| Formula | Symmetry | Functional | Result |
|---|---|---|---|
| hexagonal GaNaSi | P6_3/mmc | PBEsol | shear modulus (Hill average) 26.73 GPa; Young's modulus (Hill average) 65.01 GPa; elastic constant C11 147.0 GPa; elastic constant C12 39.80 GPa; elastic constant C13 7.27 GPa |
| tetragonal GaAu2MgBa | I-4m2 | PET-OMat-S (machine-learned potential) | shear modulus (Hill average) 15.03 GPa; Young's modulus (Hill average) 40.88 GPa; elastic constant C11 65.98 GPa; elastic constant C12 41.23 GPa; elastic constant C13 41.28 GPa; elastic constant C33 59.86 GPa |
| hexagonal ZrCaB4 | P6/mmm | PET-OMat-S (machine-learned potential) | shear modulus (Hill average) 146.1 GPa; Young's modulus (Hill average) 338.8 GPa; elastic constant C11 409.4 GPa; elastic constant C12 27.82 GPa; elastic constant C13 78.18 GPa; elastic constant C33 310.3 GPa |
| BaPt3O6 | Cmmm | PET-OMAD-S (machine-learned potential) | shear modulus (Hill average) 56.09 GPa; Young's modulus (Hill average) 152.8 GPa; Poisson's ratio (Hill average) 0.362; longitudinal speed of sound in a polycrystal 4.937 km/s; transverse speed of sound in a polycrystal 2.295 km/s; elastic Debye temperature 329.3 K |
| monoclinic Cu2Ba2O3 | C2/m | PBEsol | shear modulus (Hill average) 17.93 GPa; Young's modulus (Hill average) 48.19 GPa; Poisson's ratio (Hill average) 0.344; longitudinal speed of sound in a polycrystal 3.806 km/s; transverse speed of sound in a polycrystal 1.855 km/s; elastic Debye temperature 226.8 K |
| tetragonal ZrBa2S2Se2 | I4/mmm | PBEsol | shear modulus (Hill average) 28.56 GPa; Young's modulus (Hill average) 73.54 GPa; elastic constant C11 126.8 GPa; elastic constant C12 28.69 GPa; elastic constant C13 26.50 GPa |
| MgNiCuZn | F-43m | PET-OMat-S (machine-learned potential) | shear modulus (Hill average) 28.39 GPa; Young's modulus (Hill average) 77.96 GPa; elastic constant C11 109.6 GPa; elastic constant C12 98.50 GPa; elastic constant C44 70.28 GPa; Poisson's ratio (Hill average) 0.373 |
| monoclinic SnPbZnMgS4 | P2/m | PBEsol | shear modulus (Hill average) 30.04 GPa; Young's modulus (Hill average) 79.12 GPa; highest zone-centre vibration of the computed cell 259.7 cm⁻¹; Poisson's ratio (Hill average) 0.317; longitudinal speed of sound in a polycrystal 4.521 km/s; transverse speed of sound in a polycrystal 2.341 km/s |
| orthorhombic AgScSrTe3 | Cmcm | MACE-MPA-0+D3(BJ) (machine-learned potential) | shear modulus (Hill average) 20.72 GPa; Young's modulus (Hill average) 53.25 GPa; Poisson's ratio (Hill average) 0.285; longitudinal speed of sound in a polycrystal 3.328 km/s; transverse speed of sound in a polycrystal 1.825 km/s; elastic Debye temperature 200.1 K |
| InAl3As3Bi | P3m1 | BEEF-vdW | shear modulus (Hill average) 27.51 GPa; Young's modulus (Hill average) 69.91 GPa; elastic constant C11 89.35 GPa; elastic constant C12 36.28 GPa; elastic constant C13 23.93 GPa; elastic constant C33 110.5 GPa |
| rhombohedral SnCdNaRbCl6 | R3 | PET-MAD-S 1.6 (machine-learned potential) | shear modulus (Hill average) 8.19 GPa; Young's modulus (Hill average) 22.33 GPa; elastic constant C11 40.61 GPa; elastic constant C12 22.18 GPa; elastic constant C13 23.32 GPa; elastic constant C33 30.22 GPa |
| α-cadmium sulphate | Pmn2_1 | PET-OMAD-S (machine-learned potential) | shear modulus (Hill average) 25.81 GPa; Young's modulus (Hill average) 67.61 GPa; Poisson's ratio (Hill average) 0.310; longitudinal speed of sound in a polycrystal 4.472 km/s; transverse speed of sound in a polycrystal 2.348 km/s; elastic Debye temperature 338.5 K |